DFT results

Compound & Symmetry & Case & Theory & Remark & Result \\
\hline
tetragonal TiCu2Rb2S4 & P4_2/mcm, #132 & Zn on the Cu site (Zn_Cu), 1 out of 8 & DFT-PBEsol & doubtful: the moment doesn't fit the electron count, so bands are partly filled on this k-mesh & net spin moment of the cell 0.778 μB; largest spin moment on one atom 0.218 μB \\
monoclinic Co5MoTi6 & C2/m, #12 & - & DFT-r2SCAN & doubtful: the cells may be in different spin or electronic states, so their differences needn't come from the stated change & lattice constant a 4.200 Å; lattice constant b 12.60 Å; lattice constant c 6.026 Å \\
Ca2Ag4ZnGa3 & C222 & Ge substituting for Ga (4-fold site), 1 in 9 & BEEF-vdW & - & density of states within about 0.4 eV of the Fermi level 0.468 states/eV per atom \\
triclinic VTiCrSe4 & P1, #1 & - & PBEsol+DMFT & - & largest lasting moment of a d shell in the paramagnet 3.424 μB; largest instantaneous moment of a d shell 3.633 μB \\
SnAuSc & - & (10-10) slab, slab thickness of about 8 Å, indexed in the ordered cell, Au atoms nearest the surface replaced with Ag & DFT-r2SCAN & - & work function 4.41 eV \\
rhombohedral GaRu3Sc4 & R-3m, #166 & (10-10) surface plane, 5.2 Å thin film & DFT-HSE06 & - & theoretical band gap 0.00 eV \\
tetragonal Nb3Si2 & P4/mbm, #127 & Ni on the Nb site (Ni_Nb) (6-fold site), 1 out of 18 & PET-OMat-S (machine-learned potential) & - & substitution energy 1.51 eV \\
HfTiV2Se8 & C2/m & sheet, 2 layers & r2SCAN+D3(BJ) & - & density of states within about 0.2 eV of the Fermi level 0.283 states/eV per atom; spin polarisation near the Fermi level 63.49 %; largest spin moment on one atom 1.409 μB \\